DFT results

GGA-PBEsol gives In-site Sb in Ga1 In1 O4 Zn1 in R3m (ordered structure, +2 charge state) an on-site force constant of Sb (softest direction) of 23.6 eV/Å², an on-site force constant of Sb (intermediate direction) of 33.8 eV/Å² and an on-site force constant of Sb (stiffest direction) of 34.4 eV/Å². DD-RSH-CAM gives Si-site Pt in low quartz (SiO2) a distance from the Pt atom to its nearest neighbour, O (charge -1) of 1.92 Å, a displacement of the Pt atom from the lattice site (charge -1) of 0.15 Å, a distance from the Pt atom to its nearest neighbour, O (charge -2) of 2.00 Å, a displacement of the Pt atom from the lattice site (charge -2) of 0.07 Å, a distance from the Pt atom to its nearest neighbour, O (charge -4) of 2.03 Å and a displacement of the Pt atom from the lattice site (charge -4) of 1.32 Å.